Computed values

rev-vdW-DF2 run on MoCl5 on Si-precovered Mo(110) (10.7 Si/nm²), lateral cell area: 1.12 nm² (remark: this method missed its lab check on clean surfaces; an adsorbed state may be short-lived; it may split as it lands) finished: adsorption energy (negative if bound) = -2.59 eV, change in adsorption energy from the clean surface (positive if weaker) = 3.74 eV
HSE06-D3//r²SCAN+rVV10 run on HfCl4 on hydroxylated monoclinic ZrO2(-111) with 4.5 bridging OH per nm², molecularly adsorbed at 0.75 per nm² (remark: not checked against measurements; a bond of the surface opens) finished: adsorption energy (negative if bound) = -3.88 eV
optB88-vdW//rev-vdW-DF2 run on NH3 adsorbed on NH-precovered Ir(111) with 7.8 NH per nm², lateral cell area: 1.03 nm² (remark: the same calculation in rev-vdW-DF2 missed its lab check on clean surfaces) finished: adsorption energy (negative if bound) = -0.65 eV, change in adsorption energy from the clean surface (positive if weaker) = 0.63 eV
rev-vdW-DF2//r²SCAN+rVV10 run on atomic H adsorbed on GaN(0001), with NH2 on three in four of the top Ga atoms and NH3 on the rest, areal density of adsorbates: 0.95 nm⁻² (remark: not checked against measurements; a self-trapped state could be lower; the gap nearly closes, so it's sensitive to the cell and method; the slab has an unscreened polarization field) finished: adsorption energy (negative if bound) = -1.47 eV, adsorption energy (against half a free H2 molecule) = 0.96 eV
HSE06-D3//r²SCAN+rVV10 run on EtNH2 adsorbed on amorphous SiO2 with 4.1 OH per nm², molecularly adsorbed at 0.69 per nm² (remark: the same calculation in r2SCAN+rVV10 missed its lab check; one small patch, and a learned potential made the glass; the surface is metastable, as it has a lower form) finished: adsorption energy (negative if bound) = -1.15 eV
RPA@PBEsol//r²SCAN+rVV10 run on SiMe3Cl adsorbed on aminated monoclinic HfO2(001), with 3.8 bridging NH2 and 3.8 bridging OH per nm², coverage 0.95 per nm², intact (remark: not checked against measurements; the surface is metastable, as it has a lower form; at best metastable, as a reacted form is lower in r2SCAN+rVV10) finished: adsorption energy (negative if bound) = -0.36 eV
RPBE//rev-vdW-DF2 run on cyclic adsorbate CH(SiCl3)CHCHCHCH on the silicon-terminated (011) facet of RhSi (MnP-type phase, lattice constants b < a < c) (remark: the same calculation in rev-vdW-DF2 missed its lab check) finished: adsorption energy (negative if bound) = -0.47 eV, formation energy (against HCl(g), SiH4(g), CH4(g) and H2(g)) = 4.04 eV
rev-vdW-DF2//r²SCAN+rVV10 run on TaCl5 adsorbed on Si0.5Ge0.5(100) terminated by OH at every dimer Si and H at every dimer Ge, on alternating sides of the row, molecularly adsorbed at 0.82 per nm² (remark: not checked against measurements; one random arrangement of the alloy) finished: adsorption energy (negative if bound) = -1.23 eV
RPBE//rev-vdW-DF2 run on CoH(PF3)4 adsorbed on Al/Co-terminated CoAl(110) (remark: the same calculation in rev-vdW-DF2 missed its lab check) finished: adsorption energy (negative if bound) = 0.27 eV, formation energy (against Co(s), HF(g), PH3(g) and H2(g)) = -5.22 eV
r²SCAN+rVV10//rev-vdW-DF2 run on Al(N(CH3)2)2F/Al3Ta(110) (Al-terminated) (remark: the same calculation in rev-vdW-DF2 missed its lab check) finished: adsorption energy (negative if bound) = -3.37 eV, formation energy (against Al(s), CH4(g), NH3(g), HF(g) and H2(g)) = -0.93 eV
HSE06-D3//r²SCAN+rVV10 run on N2 adsorbed on Si(110), with one H on each top Si atom, coverage 0.80 per nm², intact (remark: not checked against measurements) finished: adsorption energy (negative if bound) = -0.10 eV
optB88-vdW//rev-vdW-DF2 run on AlH2F adsorbed at the Al-terminated γ-TiAl(110) surface (remark: the same calculation in rev-vdW-DF2 missed its lab check; a bond is so stretched that an adsorbate may be little more than its pieces) finished: adsorption energy (negative if bound) = -1.92 eV, formation energy (against Al(s), HF(g) and H2(g)) = -2.59 eV
HSE06-D3//r²SCAN+rVV10 run on atomic S adsorbed on hydroxylated α-Al2O3(0001), with 15.3 bridging OH per nm², coverage 0.73 per nm² (remark: not checked against measurements) finished: adsorption energy (negative if bound) = -1.60 eV
vdW-DF2 run on Mo(NMe2)4 adsorbed on Ru(0001), with a quarter layer of O in hcp hollows (2×2), coverage 0.99 per nm², intact (remark: not checked against measurements; partly dissociated, with a bond stretched by over 18%) finished: adsorption energy (negative if bound) = -1.84 eV
ωB97M-V//r²SCAN+rVV10 run on GaMe3 adsorbed on β-Si3N4(0001) with 6.0 NH2 and 6.0 NH per nm², molecularly adsorbed at 0.67 per nm² (remark: not checked against measurements) finished: adsorption energy (negative if bound) = -1.06 eV
RPBE-D3//r²SCAN+rVV10 run on AlMe3 adsorbed on 4H-SiC(0001), with one H on each top Si atom, molecularly adsorbed at 1.02 per nm² (remark: not checked against measurements; counts from the monomer, though the vapour can be largely dimers) finished: adsorption energy (negative if bound) = -0.39 eV